{"compound": "α-cristobalite SiO2(101) slab bearing 4.9 single silanols (≡Si-OH) per square nanometer of surface", "system": "band of the Si-O stretch of O bonded to Hf and Si (mixed with the Hf-O stretch of O bonded to Hf and Si; one mode per cell) at the reacting site after the step O-HfCl3* + H2O2 → O-HfCl2(OOH)* + HCl (earlier: HfCl4 binds at O-H and loses Cl as HCl), simulation cell of 1.6 nm²", "method": "r2SCAN+rVV10", "remark": "such values missed their lab check in r2SCAN+rVV10; the product may have lower forms", "harmonic vibrational frequency [cm^-1]": 1021, "vibrational wavenumber in the harmonic approximation with hydrogen exchanged for deuterium [cm^-1]": 1022}